First-principles data

## gaseous MnBr(CO)4⁺, sextet, cation of: bromotetracarbonylmanganese
ωB97X-D3(BJ) results
zero-point energy E$_{ZP}$: 0.770 eV

## gaseous ZnEt(iBu), name: ethyl(isobutyl)zinc
ωB97X-D3(BJ) results
zero-point energy E$_{ZP}$: 5.071 eV

## gaseous GeHMe2Cl, name: chlorodimethylgermane
ωB97X-D3(BJ) results
zero-point energy E$_{ZP}$: 2.268 eV

## gaseous InH2Me⁻, doublet, anion of: dihydrido(methyl)indium
ωB97X-D3(BJ) results
zero-point energy E$_{ZP}$: 1.220 eV
harmonic wavenumber of the lowest-frequency vibration: 111 cm-1
highest harmonic vibrational frequency: 3115 cm-1

## gaseous B(NHMe)3, name: tris(methylamino)borane
ωB97X-D3(BJ) results
zero-point energy E$_{ZP}$: 4.619 eV

## gaseous AlMe(SMe)⁺, singlet, cation of: (methanethiolato)(methyl)aluminium
ωB97X-D3(BJ) results
zero-point energy E$_{ZP}$: 2.058 eV

## gaseous RuEt(CO)⁺, singlet, rearranged, cation of: carbonyl(ethyl)ruthenium
ωB97X-D3(BJ) results
remark: a ground state's spin is unsure
zero-point energy E$_{ZP}$: 1.971 eV

## gaseous WPhF5⁻, doublet, anion of: pentafluoro(phenyl)tungsten
ωB97X-D3(BJ) results
zero-point energy E$_{ZP}$: 2.747 eV

## gaseous InF, name: indium monofluoride
ωB97X-D3(BJ) results
zero-point energy E$_{ZP}$: 0.033 eV
vibrational wavenumber in the harmonic approximation: 533 cm-1

## gaseous ZrCl3(Me-amd), name: trichloro(N,N'-dimethylacetamidinato)zirconium
ωB97X-D3(BJ) results
zero-point energy E$_{ZP}$: 3.702 eV

## gaseous BF3(PMe3), name: trifluoro(trimethylphosphine)boron
ωB97X-D3(BJ) results
zero-point energy E$_{ZP}$: 3.471 eV

## gaseous SbH2(SH), name: dihydrido(sulfanyl)antimony
ωB97X-D3(BJ) results
zero-point energy E$_{ZP}$: 0.636 eV
harmonic wavenumber of the lowest-frequency vibration: 164 cm-1
highest harmonic vibrational frequency: 2762 cm-1

## gaseous MgMe2⁺, doublet, cation of: dimethylmagnesium
ωB97X-D3(BJ) results
zero-point energy E$_{ZP}$: 1.825 eV

## gaseous InMe2(SiMe3)⁺, doublet, cation of: dimethyl(trimethylsilyl)indium
ωB97X-D3(BJ) results
zero-point energy E$_{ZP}$: 4.984 eV

## gaseous Ir(C2H4)(CO)⁺, singlet, cation of: carbonyl(ethylene)iridium
ωB97X-D3(BJ) results
zero-point energy E$_{ZP}$: 1.736 eV

## gaseous TaClBr2, name: dibromochlorotantalum
ωB97X-D3(BJ) results
remark: a ground state's spin is unsure
zero-point energy E$_{ZP}$: 0.069 eV

## gaseous Ir(NMe2)2⁻, singlet, anion of: bis(dimethylamido)iridium
ωB97X-D3(BJ) results
zero-point energy E$_{ZP}$: 4.426 eV

## gaseous GaH(NH2)2, name: diamidohydridogallium
ωB97X-D3(BJ) results
zero-point energy E$_{ZP}$: 1.559 eV
harmonic wavenumber of the lowest-frequency vibration: 118 cm-1
highest harmonic vibrational frequency: 3737 cm-1

## gaseous CuCl(vtms)⁺, doublet, rearranged, cation of: chloro(vinyltrimethylsilane)copper
ωB97X-D3(BJ) results
zero-point energy E$_{ZP}$: 4.262 eV

## gaseous Ti(OiPr)3, name: triisopropoxotitanium
ωB97X-D3(BJ) results
zero-point energy E$_{ZP}$: 8.046 eV

## gaseous MoOBr2, name: dibromooxomolybdenum
ωB97X-D3(BJ) results
zero-point energy E$_{ZP}$: 0.129 eV

## gaseous Mo(NtBu)2H2⁻, doublet, anion of: bis(tert-butylimido)dihydridomolybdenum
ωB97X-D3(BJ) results
zero-point energy E$_{ZP}$: 7.211 eV

## gaseous MoO(OH)⁻, triplet, anion of: hydroxooxomolybdenum
ωB97X-D3(BJ) results
zero-point energy E$_{ZP}$: 0.401 eV

## gaseous HfCl3(NHMe), name: trichloro(methylamido)hafnium
ωB97X-D3(BJ) results
zero-point energy E$_{ZP}$: 1.563 eV